| formula | space group | system | functional | remark | unoccupied surface-state depth (Ec − Ess) [eV] | mean in-plane tensile surface stress [N/m] |
|---|---|---|---|---|---|---|
| Ca2ZrO4(010) surface | Pbam, no. 55 | O termination above Ca | r²SCAN | - | 0.47 | -1.3 |
| YZnPO(10-11) surface | R-3m, no. 166 | Zn termination above P and O | r²SCAN | - | 1.10 | 0.3 |
| CaN(001) surface | C2/m, no. 12 | Ca termination above N | r²SCAN | - | 0.21 | 0.6 |
| CdBe4Te5(001) surface | I-4m2, no. 119 | half a plane of Cd termination above Te | r2SCAN+rVV10 | - | 0.49 | -0.7 |
| w-BN(11-20) surface | - | BN termination above BN | r²SCAN | - | 1.40 | -1.4 |
| BeGeAsP(001) surface | I212121, no. 24 | half a plane of As termination above BeGe | r²SCAN | - | 0.59 | 1.1 |
| BaMnFeF7(010) surface | P21/c, no. 14 | F termination above F | r2SCAN+U | - | 0.23 | -0.2 |
| Co2FeO4(110) surface | Imma, no. 74 | half a plane of Co termination above CoFeO4 | r2SCAN+U | - | 0.12 | 1.3 |
| Sr3Cu2Sc2O5S2(103) surface | I4/mmm, no. 139 | half a plane of Sr termination above S | r²SCAN | - | 0.26 | 1.1 |
| Ba5ZrN4F2(010) surface | Amm2, no. 38 | F termination above 2 Ba | r²SCAN | The ionisation energy lies outside the usual range, so it may be wrong | 0.82 | 0.7 |
| TiSnO3(111) surface | P21/m, no. 11 | Sn (out of SnO) termination above O, O, O (out of SnO) and Ti | r2SCAN+rVV10 | - | 0.11 | 0.0 |
| CsAl(NH2)4(100) surface | P4/n, no. 85 | H termination above NH | r2SCAN+rVV10 | - | 0.42 | 0.2 |
| Ba2SrBN3(100) surface | P4/mmm, no. 123 | half a plane of Ba2N termination above SrBN2 | r²SCAN | The ionisation energy lies outside the usual range, so it may be wrong | 0.60 | 0.6 |
| ScInO3 | R-3 | (0001) surface, ending in In over 3 O | r²SCAN | - | 0.30 | -2.3 |
| Sr4Ga(CN2)N3(010) surface | P21/c, no. 14 | half a plane of Sr termination above Sr | r²SCAN | - | 1.07 | -0.1 |
| YCuOSe(001) surface | P4/nmm, no. 129 | half a plane of Cu termination above Se | r²SCAN | - | 0.67 | -1.6 |
| chalcopyrite ZnSiP2(110) surface | I-42d, no. 122 | ZnSiP2 termination above ZnSiP2 | r²SCAN | - | 0.56 | 0.8 |
| Ba2Ag(PO4)2(100) surface | C2/m, no. 12 | half a plane of Ag termination above O | r²SCAN | - | 0.24 | 0.3 |
| RbNaS(101) surface | P4/nmm, no. 129 | Rb termination above Na | r2SCAN+rVV10 | - | 0.54 | 0.5 |
| Al2TeS2(110) surface | I41md, no. 109 | S termination above Al | r2SCAN+rVV10 | - | 0.37 | -0.3 |
| Al2GeSe(110) surface | I-42d, no. 122 | Al2GeSe termination above Al2GeSe | r²SCAN | - | 0.46 | 0.7 |
| Ba4MnTaO8 | Cmmm | (111) surface, ending in O over 2 Ba | r2SCAN+U | - | 0.28 | 1.9 |
| chalcopyrite BeGeAs2(101) surface | - | half a plane of As termination above Be | r²SCAN | - | 0.34 | 2.7 |
| RbNiBr3 | P63/mmc | (11-20) surface, ending in half a plane of RbNiBr over Br | r2SCAN+U+rVV10 | - | 0.83 | 0.1 |